DFT results

Crystal	Symmetry	System	Theory	Remark	Result
Hf$_2$PtSe$_4$Te$_2$	Cm	two-dimensional structure, 1 monolayer	TASK	doubtful	conduction band minimum below the vacuum level 4.4 eV
BiCrF6	R-3	neutral Cr interstitial, 32-atom cell, from the pure elements	DFT (r2SCAN)	doubtful	E$_{form}$ 1.8 eV
Ti$_5$In$_2$N$_3$	R$\bar{3}$m	Ge-on-In substitution, 1/8 substitution	DFT (PBEsol)	-	ΔE$_{sub}$ -0.2 eV
TaOCl$_2$Br	C2/m	-	r2SCAN+D3(BJ)	-	theoretical largest spacing between adjacent energy levels near the Fermi level 3.087 eV; theoretical energy of the lowest unoccupied state relative to the highest occupied state 3.087 eV
Rh$_2$Pt	Pnma	(100) surface, 10.8 Å thick	DFT-LDA	-	work function Φ 5.1 eV
HfTi5N4	P-1	O substituting for N (next to 1 Hf and 5 Ti), 1 in 12	hybrid DFT (HSE06)	-	ΔE$_{sub}$ -1.0 eV
NaTbSe2	R-3m	-	TM	-	D(E) averaged from about 0.2 eV below to about 0.2 eV above E$_F$ 1.464 states/eV per atom; average v$_F$ 0.416 10⁵ m/s; spin polarisation near the Fermi level -100 %; maximum site-projected spin moment 5.737 Bohr magnetons
CdZn5O6	C222	-	hybrid DFT (HSE06)	-	theoretical largest spacing between adjacent energy levels near the Fermi level 2.039 eV; theoretical energy of the lowest unoccupied state relative to the highest occupied state 2.039 eV
CdSiP$_2$ chalcopyrite	-	Ge-on-Si substitution, 1/8 substitution	DFT (r2SCAN)	-	ΔE$_{sub}$ 0.5 eV
ordered Cd$_{0.25}$Zn$_{0.75}$Se	I$\bar{4}$2m	-	DFT (PBEsol)	-	compression modulus 62 GPa
Ba$_2$LaFe$_3$O$_9$	P$\bar{3}$m1	-	PBEsol+DMFT	-	maximum dynamically screened moment of a d shell in the paramagnetic state 4.128 Bohr magnetons; maximum instantaneous local moment of a d shell 4.236 Bohr magnetons
TiGe	Cmcm	(001) surface, 12.8 Å film	DFT (PBEsol)	-	D(E) averaged from about 0.2 eV below to about 0.2 eV above E$_F$ 0.545 states/eV per atom
Pb3O4	Pbam	Br substituting for Pb (site 2 of 2), 1 in 12	N12	doubtful: it includes the strain energy of another functional's geometry	ΔE$_{sub}$ 3.4 eV
V2MoCr	Fm-3m	Nb substituting for Mo, 1 in 8	DFT (PBEsol)	-	D(E) averaged from about 0.4 eV below to about 0.4 eV above E$_F$ 1.010 states/eV per atom
ScZr$_2$Zn$_6$	-	film, in (10$\bar{1}$0) orientation,, t$_{film}$ ≈ 13 Å, surface ∥ parent {11-20}_hex, In replacing the outermost Zn	hybrid DFT (HSE06)	-	work function Φ 4.5 eV
Ba$_2$TiSnO$_6$	Pmm2	H-on-O substitution (site 2 of 5), 8.33% H-doped	hybrid DFT (HSE06)	-	theoretical largest spacing between adjacent energy levels near the Fermi level 2.892 eV; theoretical energy of the lowest unoccupied state relative to the highest occupied state 0.000 eV